Simulation summary

Task: estimate the r2SCAN result for Sr$_3$Pt$_2$Sn$_7$ in Cmmm, no. 65.
Answer: Pt 5d electron count per atom (filled states) 9.1, DOS-weighted average of E − E$_F$ over occupied Pt 5d states -3.62 eV, Sn 5s electron count per atom (filled states) 1.6, DOS-weighted average of E − E$_F$ over occupied Sn 5s states -7.26 eV, Sn 5p electron count per atom (filled states) 2.9 and DOS-weighted average of E − E$_F$ over occupied Sn 5p states -2.74 eV